Simulation summary

[HSE06 + one-dimensional multiphonon theory] 4H-SiC (space group P63mc), P on C's site next to a vacancy of C, on the hexagonal site of C and the quasi-cubic site of C, net spin 0 μB at charge +1 and 1 μB at charge 0 (remark: one charge is never the lowest (negative U); from an extrapolated curve; other routes probably dominate; such values missed their lab check badly, and real capture can be far faster): direct NMP hole capture cross section, 150 K, charge state 0 = 3.7e-24 cm², direct NMP hole capture cross section, 450 K, charge state 0 = 2.5e-22 cm², direct multiphonon rate coefficient for hole capture at T = 300 K into the defect with initial charge q = 0 = 2.7e-16 cm³/s, activation energy of the hole capture cross section near 300 K for charge state 0 = 0.12 eV